Computed values

Calculations on the reaction Ti(cyclo[CCHCHCHCH])(CH3)2(Cp)* → Ti(CH3)2(Cp)* + cyclo[CCHCHCHCH]* on Si-terminated TiSi(210) (axes b < c < a) with rev-vdW-DF2 (remark: this method puts whole depositions too far uphill; an adsorbate's ring lies on the surface, and has nearly left its metal) yield a reaction energy (each species adsorbed separately) of -0.74 eV. Calculations on the reaction SiHBr2* → SiHBr* + Br* on Mo/Si-terminated tetragonal MoSi2(110) with optB88-vdW//rev-vdW-DF2 (remark: not checked against measurements) yield a reaction energy (each species adsorbed separately) of -0.04 eV. Calculations on AlClI3* → AlClI2* + I*, Al/Cu-terminated η2-CuAl(001), axes b < c < a with RPBE//rev-vdW-DF2 (remark: this method puts whole depositions too far uphill) yield a reaction energy (each species adsorbed separately) of -0.40 eV. Calculations on the bond-breaking step HCOOH* → COOH* + hydrogen adatom on ruthenium (0001) with a preadsorbed CH2CHCH2 density of 2.9 nm⁻² (A = 1.02 nm²) with optB88-vdW//rev-vdW-DF2 (remark: not checked against measurements) yield a reaction energy (each species adsorbed separately) of -0.51 eV.